Simulation summary

Ru<sub>4</sub>GeSi (space group P-6m2) by PBEsol -> density of states N(E) averaged over approximately E<sub>F</sub> ± 0.2 eV 1.349 states/eV per atom, spin polarization near E<sub>F</sub> -19.12 %, highest spin moment of any atom 0.429 μB
TiTaNbC<sub>3</sub> (space group P3m1) by PBE -> density of states N(E) averaged over approximately E<sub>F</sub> ± 0.2 eV 0.306 states/eV per atom
Ti<sub>4</sub>Si<sub>3</sub>Ge (space group Cmmm), +2.4% shear strain between [010] and [001] by LDA -> density of states N(E) averaged over approximately E<sub>F</sub> ± 0.2 eV 0.559 states/eV per atom, E<sub>strain</sub> -0.237 meV per atom, shear stress component -0.166 GPa
Ba<sub>2</sub>TiRuO<sub>6</sub> (space group P4/mmm), -0.5% biaxial strain in the (001) plane by PBE -> density of states N(E) averaged over approximately E<sub>F</sub> ± 0.2 eV 0.394 states/eV per atom, spin polarization near E<sub>F</sub> 16.80 %
A15 Ti3Hg (space group Pm-3n) by rVV10 (remark: doubtful: the average over energy may be far from the value at the Fermi level itself, and can even change the other way) -> density of states N(E) averaged over approximately E<sub>F</sub> ± 0.2 eV 0.974 states/eV per atom
Ca6MgTl (space group R-3m), +1.5% biaxial strain in the (0001) plane by PBEsol -> density of states N(E) averaged over approximately E<sub>F</sub> ± 0.2 eV 0.855 states/eV per atom, E<sub>strain</sub> 2.160 meV per atom, direction-averaged in-plane stress σ<sub>ip</sub> (positive for tension) 0.802 GPa
CuAl<sub>2</sub>B<sub>6</sub> (space group C2/m), -3.6% biaxial strain in the (001) plane by optB88-vdW -> density of states N(E) averaged over approximately E<sub>F</sub> ± 0.2 eV 0.165 states/eV per atom
Li<sub>2</sub>PdAu (space group Fm-3m) by PBEsol+SOC -> density of states N(E) averaged over approximately E<sub>F</sub> ± 0.2 eV 0.224 states/eV per atom, average electron speed at the Fermi level 10.19 10⁵ m/s